First-principles data

[scalar-relativistic Hartree-Fock] pair of neutral O and Mg atoms in vacuum, lowest-energy electronic solution found, classical scattering integral over the repulsive part of the pair potential, energy as E_CM (remark: not checked against measurements): diffusion cross section at 100 eV = 1.89 Å², diffusion cross section at 300 eV = 0.934 Å², diffusion cross section at 1000 eV = 0.403 Å², diffusion cross section at 3000 eV = 0.153 Å²
[scalar-relativistic LDA] pair of neutral He and Tl atoms in vacuum, lowest-energy electronic solution found, classical scattering integral over the repulsive part of the pair potential, energy as E_CM (remark: not checked against measurements): diffusion cross section at 100 eV = 1.90 Å², diffusion cross section at 300 eV = 0.980 Å², diffusion cross section at 1000 eV = 0.422 Å², diffusion cross section at 3000 eV = 0.168 Å²
[scalar-relativistic LDA] pair of neutral Be and Mg atoms in vacuum, lowest-energy electronic solution found, classical scattering integral over the repulsive part of the pair potential, energy as E_CM (remark: not checked against measurements): diffusion cross section at 100 eV = 1.45 Å², diffusion cross section at 300 eV = 0.695 Å², diffusion cross section at 1000 eV = 0.244 Å², diffusion cross section at 3000 eV = 0.0761 Å²
[scalar-relativistic CCSD(T)] pair of neutral Hf and Au atoms in vacuum, lowest-energy electronic solution found, classical scattering integral over the repulsive part of the pair potential, energy as E_CM (remark: not checked against measurements; less sure, as one determinant describes the pair poorly): diffusion cross section at 100 eV = 5.39 Å², diffusion cross section at 300 eV = 3.61 Å²
[scalar-relativistic CCSD(T)] pair of neutral Sc and Rb atoms in vacuum, lowest-energy electronic solution found, classical scattering integral over the repulsive part of the pair potential, energy as E_CM (remark: not checked against measurements): diffusion cross section at 100 eV = 4.40 Å², diffusion cross section at 300 eV = 2.56 Å², diffusion cross section at 1000 eV = 1.26 Å²
[scalar-relativistic ωB97M-V] pair of neutral S and Lu atoms in vacuum, lowest-energy electronic solution found, classical scattering integral over the repulsive part of the pair potential, energy as E_CM (remark: not checked against measurements): diffusion cross section at 100 eV = 4.01 Å², diffusion cross section at 300 eV = 2.47 Å², diffusion cross section at 1000 eV = 1.30 Å², diffusion cross section at 3000 eV = 0.668 Å²
[scalar-relativistic ωB97M-V] an isolated pair of neutral Rb and Nb atoms, lowest electronic state found, classical scattering by the repulsive part of the potential, by centre-of-mass energy (remark: not checked against measurements): diffusion cross section at 100 eV = 5.00 Å², diffusion cross section at 300 eV = 3.10 Å², diffusion cross section at 1000 eV = 1.63 Å², diffusion cross section at 3000 eV = 0.846 Å²
[scalar-relativistic r2SCAN] pair of neutral Ti and Lu atoms in vacuum, lowest-energy electronic solution found, classical scattering integral over the repulsive part of the pair potential, energy as E_CM (remark: not checked against measurements): diffusion cross section at 100 eV = 3.99 Å², diffusion cross section at 300 eV = 2.54 Å², diffusion cross section at 1000 eV = 1.44 Å², diffusion cross section at 3000 eV = 0.769 Å²
[scalar-relativistic r2SCAN] an isolated pair of neutral Ca and Ti atoms, lowest electronic state found, classical scattering by the repulsive part of the potential, by centre-of-mass energy (remark: not checked against measurements): diffusion cross section at 100 eV = 3.35 Å², diffusion cross section at 300 eV = 1.93 Å², diffusion cross section at 1000 eV = 0.962 Å², diffusion cross section at 3000 eV = 0.443 Å²
[scalar-relativistic r2SCAN] pair of neutral Li and Se atoms in vacuum, lowest-energy electronic solution found, classical scattering integral over the repulsive part of the pair potential, energy as E_CM (remark: not checked against measurements): diffusion cross section at 100 eV = 1.76 Å², diffusion cross section at 300 eV = 0.901 Å², diffusion cross section at 1000 eV = 0.359 Å², diffusion cross section at 3000 eV = 0.134 Å²
[scalar-relativistic PBE0] an isolated pair of neutral F and Rh atoms, lowest electronic state found, classical scattering by the repulsive part of the potential, by centre-of-mass energy (remark: not checked against measurements): diffusion cross section at 100 eV = 2.77 Å², diffusion cross section at 300 eV = 1.67 Å², diffusion cross section at 1000 eV = 0.868 Å², diffusion cross section at 3000 eV = 0.404 Å²
[scalar-relativistic r2SCAN] pair of neutral Ne and La atoms in vacuum, lowest-energy electronic solution found, classical scattering integral over the repulsive part of the pair potential, energy as E_CM (remark: not checked against measurements): diffusion cross section at 100 eV = 3.49 Å², diffusion cross section at 300 eV = 2.09 Å², diffusion cross section at 1000 eV = 1.06 Å², diffusion cross section at 3000 eV = 0.497 Å²
[scalar-relativistic LDA] pair of neutral In and Au atoms in vacuum, lowest-energy electronic solution found, classical scattering integral over the repulsive part of the pair potential, energy as E_CM (remark: not checked against measurements): diffusion cross section at 100 eV = 5.70 Å², diffusion cross section at 300 eV = 3.76 Å², diffusion cross section at 1000 eV = 2.16 Å², diffusion cross section at 3000 eV = 1.22 Å²
[scalar-relativistic MP2] pair of neutral K and Ta atoms in vacuum, lowest-energy electronic solution found, classical scattering integral over the repulsive part of the pair potential, energy as E_CM (remark: not checked against measurements; less sure, as one determinant describes the pair poorly): diffusion cross section at 100 eV = 4.29 Å², diffusion cross section at 300 eV = 2.62 Å², diffusion cross section at 1000 eV = 1.42 Å²
[scalar-relativistic ωB97M-V] pair of neutral S and Se atoms in vacuum, lowest-energy electronic solution found, classical scattering integral over the repulsive part of the pair potential, energy as E_CM (remark: not checked against measurements): diffusion cross section at 100 eV = 3.67 Å², diffusion cross section at 300 eV = 2.13 Å², diffusion cross section at 1000 eV = 1.05 Å², diffusion cross section at 3000 eV = 0.500 Å²
[scalar-relativistic LDA] pair of neutral Ru and Te atoms in vacuum, lowest-energy electronic solution found, classical scattering integral over the repulsive part of the pair potential, energy as E_CM (remark: not checked against measurements): diffusion cross section at 100 eV = 5.29 Å², diffusion cross section at 300 eV = 3.46 Å², diffusion cross section at 1000 eV = 1.93 Å², diffusion cross section at 3000 eV = 1.05 Å²